First-principles data

GGA-PBE gives a Mg dopant on a Cu site in lanthanum copper oxysulfide in #67 (+0.5% equibiaxial strain parallel to (110), Mg doping level 12.5%) a cell parameter a of 5.694 Å, a length of lattice vector b of 5.678 Å, a cell length c of 8.598 Å, a ⟨d_NN⟩ (dopant site, 4-fold coordination) of 2.434 Å and a relative change in volume per atom of 1.158 %.

GGA-PBEsol gives Pd1 Pt1 Zn2 in #47 a cell parameter a of 2.847 Å, a length of lattice vector b of 3.416 Å, a cell length c of 5.699 Å, a theoretical density of 12.95 g/cm³, an average nearest-neighbor distance of 2.640 Å and an avg. distance from Zn to its 12 NNs of 2.710 Å.